With PBEsol, we obtain for Ta [Im-3m, No. 229] (+1.2% uniaxial strain along [111]) a resistivity ρ at 300 K of 12.9 uOhm cm. When unstrained Ta (Im-3m) is measured, the resistivity is 12.45 μΩ cm (293 K).

Calculations on B2 WMo with PBEsol yield a resistivity ρ at 300 K of 5.8 uOhm cm.

Calculations on NbPd₂ [Cmcm, No. 63] (on the lattice of NbNi2) with PBEsol yield a resistivity ρ at 300 K of 17.5 uOhm cm.

Calculations on Hf₄SnPN₂ [P-6m2, No. 187] with r2SCAN yield a resistivity ρ at 300 K of 21.0 uOhm cm.

With PBEsol, we obtain for Ta₄GeC₂P [P-6m2, No. 187] a resistivity ρ at 300 K of 20.9 uOhm cm.

Calculations on HfCu4Al [F-43m] with PBEsol yield a resistivity ρ at 300 K of 29.0 uOhm cm.

Calculations on Ti3Cu4Sn2 [P-62m] with r2SCAN (remark: doubtful) yield a resistivity ρ at 300 K of 175.6 uOhm cm.

With r2SCAN, we obtain for Ca₂Pd₂In [Immm, No. 71] (on the lattice of Ca2Pd2Ag) a resistivity ρ at 300 K of 12.9 uOhm cm.

With r2SCAN, we obtain for Mo2IrNi [P4/mmm] a resistivity ρ at 300 K of 13.4 uOhm cm.

With PBEsol, we obtain for HfTaV₂Ge₂ [P4mm, No. 99] a resistivity ρ at 300 K of 25.1 uOhm cm.

With r2SCAN, we obtain for ZrInSe [P4/nmm, No. 129] a resistivity ρ at 300 K of 26.2 uOhm cm.

Calculations on CuAg [I41/amd] with PBEsol yield a resistivity ρ at 300 K of 2.0 uOhm cm.

Calculations on Cu₃Si [P4/mmm, No. 123] with PBEsol yield a resistivity ρ at 300 K of 5.2 uOhm cm. In the lab, Cu3Si (phase not stated) shows a resistivity of 53 μΩ cm (film, 293 K).

Calculations on C54 TiSi2 [Fddd] with PBEsol yield a resistivity ρ at 300 K of 10.8 uOhm cm. In the lab, it shows a resistivity of 15 μΩ cm (C54, approximate).

With PBEsol, we obtain for Rh₅Pd [P4/mmm, No. 123] a resistivity ρ at 300 K of 7.4 uOhm cm.

With PBEsol, we obtain for TiNiB [Cmcm, No. 63] a resistivity ρ at 300 K of 16.1 uOhm cm.